Q: What does optB88-vdW//r2SCAN+rVV10 give for (cyclopentadienyl)trimethoxohafnium adsorbed on a full inhibitor layer of butanethiol (bound by BuSH → C4H9S* + ½ H2; 5.7 per nm²) on Ru (0001), bare (A = 1.57 nm² per cell) (remark: not checked against measurements)?
A: The molecular adsorption energy (negative if bound) is -0.71 eV.

Task: estimate the optB88-vdW//r2SCAN+rVV10 result for tetrakis(ethylmethylamido)hafnium adsorbed on a full inhibitor layer of bis(dimethylamino)dimethylsilane (bound by SiMe2(NMe2)2 + H* → SiC4H12N* + C2H7N; 1.7 per nm²) on amorphous HfO2 with 6.7×10¹⁴ OH/cm² (A = 1.19 nm² per cell) (remark: not checked against measurements; one patch of a glass that a learned potential made).
Answer: molecular adsorption energy (negative if bound) -1.33 eV